Calculated properties

Formula & Space group & Case & Method & Remark & Result & experiment \\
\hline
sodium barium antimonide NaBaSb & P-62m, No. 189 & - & r2SCAN+rVV10 & - & bulk modulus 29 GPa & - \\
scandium silver gallium carbide Sc6AgGaC2 & Fm-3m, No. 225 & - & GGA-PBEsol & - & maximum local magnetic moment 0.12 μB; μ0M 0.11 T; magnitude of the spin polarisation of the Fermi-level density of states 57 %; energy advantage of parallel spin alignment over the best alternative arrangement 5 meV per magnetic atom & - \\
TiMo6S8 & R-3 & - & r2SCAN meta-GGA & - & maximum local magnetic moment 1.17 μB; μ0M 0.00 T; magnitude of the spin polarisation of the Fermi-level density of states 0.00 %; energy advantage of parallel spin alignment over the best alternative arrangement -11 meV per magnetic atom & - \\
cerium scandium cadmium hydride CeScCdH7 & C2/m, No. 12 & - & r2SCAN meta-GGA & the magnetic order is undecided & maximum local magnetic moment 0.88 μB; μ0M 0.00 T & - \\
lithium scandium tantalum nitride LiSc2TaN4 & P2_1/m, No. 11 & - & r2SCAN meta-GGA & - & magnetization M 0.0 Bohr magnetons per atom & - \\
PrZn3MnN4 & P2/m & - & r2SCAN meta-GGA & 4f moments left out & magnetization M 0.0 Bohr magnetons per atom & - \\
sodium molybdenum selenide Na4MoSe5 & P2_13, No. 198 & ISPIN = 1 & r2SCAN meta-GGA & - & formation energy per atom -0.9 eV atom⁻¹ & - \\
B2O3 & Cc, No. 9 & - & r2SCAN+rVV10 & - & low-frequency dielectric constant 3 & B2O3 (amorphous): static permittivity 3.2 (trace sodium oxide impurity) \\